CH3(ads) on CH2CHCHCH2-precovered Mo(110) with a CH2CHCHCH2 areal density of 1.8 × 10^14 cm⁻², A = 1.12 nm² | rev-vdW-DF2 (remark: the layer has a lower arrangement that the search missed) | smallest bond length between C of the adsorbate and Mo of the surface 2.29 Å | longest carbon-hydrogen bond length in the adsorbate 1.13 Å